Calculated properties

* C₁₆H₁₆ClNO₃ (#4): r2SCAN+rVV10 electron occupation of the 2p subshell per carbon atom 2.7, centre of gravity of the occupied C 2p states with respect to the top of the valence band -5.25 eV, electron occupation of the 1s subshell per hydrogen atom 0.7, centre of gravity of the occupied H 1s states with respect to the top of the valence band -5.68 eV, electron occupation of the 2p subshell per oxygen atom 4.2, centre of gravity of the occupied O 2p states with respect to the top of the valence band -4.55 eV
* ZrTi2Sb3 (Pmc21): r2SCAN elastic constant C11 147 GPa, elastic constant C12 62.8 GPa, elastic constant C13 67.8 GPa, elastic constant C22 128 GPa, elastic constant C23 62.2 GPa, elastic constant C33 134 GPa